When Cd3In2GeO8 [Cm] is calculated with DFT-LDA, the computed min. direct gap is 0.407 eV.

When Bi2Te3-type In2Te3 [R-3m] is calculated with PBE+D3(BJ), the average DOS within approximately ±0.2 eV of the Fermi level is 0.272 states/eV per atom.